- ZnInGaO₄ (R3m), sodium at the indium position (Na_In), ordered structure, neutral charge state: PBEsol (partly with r²SCAN force constants) + T-matrix (remark: not checked against measurements; the real, disordered material conducts heat much less well) lowest resonance frequency of phonon scattering from scattering phase shifts, sharp and broad resonances alike 2.3 THz